Computed values

compound & case & method & remark & ΔE_seg of the lowest-energy segregation site vs. the most stable bulk W site (negative = favourable) [eV] \\
\hline
bcc W Σ3 (111)[1-10] symmetric tilt GB with Cu at the boundary & 1.44 at/nm² of solute & RPBE & the same calculation in r2SCAN missed its lab check & -1.15 \\